First-principles data

[Co(C4H13N3)(H2O)3]2+ cation in aqueous media, octahedral, quartet, ligand bound by 3 amine N; ligand, in any protonation state: diethylenetriamine
functional: B3LYP-D4/C-PCM with no outer waters
shortest bond length from Co to the ligand's amine N: 2.137 Å
longest bond length from Co to the ligand's amine N: 2.171 Å
d_min(Co–OH2): 2.150 angstrom
maximum Co–O distance to coordinated water: 2.204 angstrom

Ti at the Ir(111)/β-Si3N4(0001) coincidence interface, one solute atom per 1.60 nm², matched at 25:3 surface cells, rotated by 30°, Si3N4 strained by 3.2% and 3.2%
functional: r2SCAN meta-GGA
remark: not checked against measurements; an idealized interface, with no sites tried inside the Si3N4
impurity segregation energy from substitutional solution in bulk iridium, energetically most favourable site (negative if bound): -0.70 eV

bare Ru(0001), reaction Ta(NMe2)5 → Ta(NMe2)4* + NMe2* (Ta(NMe2)5 = pentakis(dimethylamido)tantalum) at a full inhibitor layer of (dimethylamino)trimethylsilane (bound by SiMe3(NMe2) → SiC5H14N* + ½ H2; 1.9 per nm²), less one molecule per cell,, 1.57 nm² cell
functional: r2SCAN+rVV10
remark: an unconfirmed saddle
interatomic distance between the reacting tantalum and nitrogen atoms at the transition state: 2.69 angstrom
interatomic distance between the reacting tantalum and ruthenium atoms at the transition state: 3.16 angstrom
interatomic distance between the reacting nitrogen and ruthenium atoms at the transition state: 2.17 angstrom

amorphous SiO2 with a surface OH density of 4.1 nm⁻², band of the Si-O stretch of OH bonded to Hf and Si (one mode per cell) at the reacting site before the step O-H* + O-HfCl3* → (O)2HfCl2* + HCl (earlier: HfCl4 binds at O-H and loses Cl as HCl), 1.5 nm² cell
functional: DFT (PBEsol)
remark: such values missed their lab check in r2SCAN+rVV10; one small patch, and a learned potential made the glass
harmonic wavenumber: 820 1/cm

CdCl2-type NiI2
functional: rev-vdW-DF2
remark: not checked against measurements; open d shells are described poorly without a U
Δ_fH at T = 298 K, harmonic, referenced to Ni(s) + I2(g) at p(I2) = 1 bar: -0.375 eV per atom

the aqueous reaction H3PO4 + Si(OSiH3)3(NHSiH3) → SiH3(NH2) + Si(OSiH3)3(OP(O)(OH)2), undissociated molecules at 1 mol/L in pure water, no explicit solvent
functional: ωB97M-V/SMD//B3LYP-D4
remark: checked against only a few measurements
reaction Gibbs energy Δ_rG at 25 °C: -27.6 kJ mol⁻¹
ΔE_rxn (electronic): -37.1 kJ mol⁻¹

Mg-Hf co-doped wurtzite GaN with 12.5% Mg and 12.5% Hf on the cation sites, stress-free, one quasi-random Ga36Mg6Hf6N48 cell
functional: HSE06 hybrid DFT
remark: this method missed its lab check
calculated band-gap energy (counting any defect levels): 2.84 eV

gaseous MnCl3, name: manganese trichloride
functional: ωB97X-D3(BJ)
q_Hirshfeld(Mn): 0.46 e
lowest Hirshfeld (stockholder) charge at any one chlorine centre: -0.17 e
highest net charge on an individual chlorine atom from Hirshfeld population analysis: -0.12 e
Hirshfeld atomic spin population of manganese: 3.81
minimum Cl atomic spin population (Hirshfeld): 0.04
maximum Hirshfeld N_α − N_β on one Cl atom: 0.07

HBr on clean amorphous InGaZnO4, coverage 0.86 per nm², reacted: split into Br (on Zn) and H (on O), 1 Br-H bond opened
functional: r2SCAN+rVV10
remark: one small patch, and a learned potential made the glass
total Bader charge of the atoms originally in the adsorbate: 0.07 e
vacuum-level change caused by the adsorbate: -0.12 eV

gaseous FeI(CO)2, name: dicarbonyliodoiron
functional: binary-encounter-Bethe (BEB) theory on Hartree-Fock orbitals with an ωB97M-V threshold
remark: not checked against measurements; Hartree-Fock's electronic state may differ from DFT's
maximum total electron-impact ionization cross section: 12.9 Å²
electron impact energy at maximum σ_ion: 74 eV

regular O site near the interface between amorphous In3GaZn2O8 and amorphous Al2O3 on top of it, 3.2 Å into the amorphous Al2O3 from interface 2, total charge +1, reaction: O-H → H on another O, sought towards the channel's middle
functional: r2SCAN + transition-state theory with a kT/h prefactor
remark: one path at one site in one model; the bonds that change differ from those named; not checked against measurements
order of magnitude, log10(k/s⁻¹), of the forward rate with zero-point vibrational energy correction at 125 °C: -0.3
order of magnitude, log10(k/s⁻¹), of the forward rate with zero-point vibrational energy correction at 400 °C: 5.3

non-crystalline In2O3, In atom (bonded to 6 O at 2.12 to 2.26 Å), defect-free, quenched sample 4
functional: LAK on r2SCAN geometries
remark: such values missed their lab check, which had only other elements; a learned potential made the glass
C_Q(¹¹⁵In): 152 MHz

amorphous mixed oxide of indium, gallium and zinc in the atomic proportions 1:1:2, O atom (neighbours Ga at 1.81 Å (which has 4 O), Ga at 1.86 Å (3 O), In at 2.25 Å (6 O); 2.69 Å from the defect) at an O vacancy (charge +1; the missing O was bonded to 1 In, 1 Ga and 2 Zn; nearest metals Ga at 1.7 Å, Zn at 2.2 Å, In at 2.4 Å, Zn at 2.9 Å and Ga at 3.2 Å)
functional: HSE06 on r2SCAN geometries
remark: not checked against measurements; a learned potential made the glass; this form is never the stable one in HSE06
¹⁷O Fermi contact term: -46.0 MHz
¹⁷O hyperfine coupling A_xx (smallest-magnitude principal value): -33.3 MHz
intermediate-magnitude principal value of the ¹⁷O hyperfine tensor: -34.1 MHz
¹⁷O hyperfine coupling A_zz (largest-magnitude principal value): -70.5 MHz

the reaction Ni(CO)4* → Ni(CO)3* + CO* on Al/Ni-terminated NiAl(110) precovered with 6.4 CO per nm², 0.94 nm² cell
functional: harmonic transition-state theory on RPBE//rev-vdW-DF2
remark: may be too fast, as any rise to the separated fragments isn't counted; the reactant is unbound in this method, so this means little
log10 of the forward rate constant in s⁻¹ at 200 °C: -8.2
log10 of the forward rate constant in s⁻¹ at 300 °C: -4.9
log10 of the forward rate constant in s⁻¹ at 400 °C: -2.6

bare (110) face of tungsten, inhibitor layer of phenol (bound by phenol → C6H5O* + ½ H2), 1.48 nm² cell
functional: r2SCAN+rVV10
remark: this method missed its lab check on layers' densities and losses
areal density at saturation (limit: no sites left, or further molecules bound more than 2.0 eV less strongly than the first): 2.7 molecules per nm²

amorphous mixed oxide of indium, gallium and zinc in the atomic proportions 4:1:1, Ga atom (bonded to 6 O; 3.90 Å from the defect) at an O vacancy holding two H (charge 0; as two H on metals; the missing O was bonded to 3 In and 1 Zn; nearest metals In at 2.1 Å, In at 2.1 Å, In at 2.1 Å, In at 3.3 Å and In at 3.8 Å)
functional: r2SCAN meta-GGA
remark: such values missed their lab check; a learned potential made the glass; includes a lasting rearrangement of the glass
gallium-71 quadrupolar coupling C_Q: -22.4 MHz
quadrupole asymmetry parameter η: 0.66

gas-phase dissociative electron attachment e⁻ + Mo(O)Et → MoEt⁻ + O
functional: r2SCAN-D4//ωB97X-D3(BJ)
remark: not checked against measurements
thermochemical reaction threshold ΔE(0 K): 5.83 eV

the gas-phase reaction VBr2 → VBr + Br
functional: a collision-limit estimate on ωB97M-V//PBE0-D3(BJ)
remark: not checked against measurements; unsure, as CCSD(T) disagrees
upper-bound log10 k(p→∞) at 200 °C, with k in s⁻¹: -25.6
upper-bound log10 k(p→∞) at 300 °C, with k in s⁻¹: -18.2
upper-bound log10 k(p→∞) at 400 °C, with k in s⁻¹: -13.0

dissociative electron attachment to gas-phase Te(SiH3) giving SiH3⁻ and Te
functional: PBE0-D3(BJ)//ωB97X-D3(BJ)
remark: not checked against measurements
thermochemical reaction threshold ΔE(0 K): 1.37 eV

monolayer WS2 on a polar monolayer of α-In2Se3-type Ga2S3, 2×2 on √3×√3 cells, rotated by 30°, the polar layer strained to fit, the polar layer's dipole away from WS2, which lies on its sixfold side
functional: rev-vdW-DF2 with spin-orbit coupling
remark: not checked against measurements
valence band discontinuity (E_v of WS2 minus E_v of the polar layer): 1.273 eV
E_V − E_vac for WS2 (E_vac taken beneath the polar layer): -4.396 eV
E_CBM(WS2) − E_CBM(polar layer): 1.260 eV
E_CB of WS2 on the vacuum scale (zero in the vacuum beneath the polar layer): -2.779 eV

ThCr2Si2-type SrCo2Si2 [I4/mmm], r2SCAN structure
functional: r2SCAN meta-GGA
ballistic conductance per unit area across the (001) plane: 0.383 ×10¹⁵ S/m²
ballistic conductance per unit area across the (100) plane: 0.347 ×10¹⁵ S/m²
ballistic conductance per unit area across the (110) plane: 0.353 ×10¹⁵ S/m²
ballistic conductance per unit area across the (101) plane: 0.374 ×10¹⁵ S/m²
ballistic conductance per unit area across the (111) plane: 0.361 ×10¹⁵ S/m²

pair of neutral Na and Mg atoms in vacuum, lowest electronic state found, relative to the separate atoms
functional: scalar-relativistic r2SCAN
remark: not checked against measurements
interaction energy at a separation of 2.4 Å: 0.561 eV
interaction energy at a separation of 2.6 Å: 0.170 eV
interaction energy at a separation of 2.8 Å: -0.061 eV
interaction energy at a separation of 3 Å: -0.184 eV

clean Si(001)-2×1, reaction 2 P (top layer) → P2(g) + a dimer vacancy (desorption of a group V dimer) at the two atoms of one dimer (bare P and bare P), 2.36 nm² cell
functional: r2SCAN+rVV10
remark: its electronic state is in doubt
change in zero-point energy on reaction to the separated products: -0.12 eV

5-layer stack of MoS2 in AbA CaC AcA BaB AbA stacking, sites lettered from the bottom, anions in capitals
functional: rev-vdW-DF2 with spin-orbit coupling
remark: not checked against measurements
valence band maximum at the Γ point with respect to the top-surface vacuum level: -5.480 eV
fraction of the VBM state localized on layer 1 from the bottom: 12 %
fraction of the VBM state localized on layer 2 from the bottom: 37 %
fraction of the VBM state localized on layer 3 from the bottom: 35 %
fraction of the VBM state localized on layer 4 from the bottom: 14 %
fraction of the VBM state localized on layer 5 from the bottom: 2 %